r2SCAN+rVV10 run on rubidium telluride Rb2Te5 (C2/m) finished: formation energy = -0.64 eV per atom
HSE06 hybrid DFT run on Cu2GaBS4 (I-4) finished: formation energy = -0.59 eV per atom
r2SCAN meta-GGA run on CeRu2Si2 (I4/mmm) finished: formation energy = -0.94 eV per atom
r2SCAN meta-GGA run on calcium mercury oxide CaHgO2 (R-3m) finished: formation energy = -1.92 eV per atom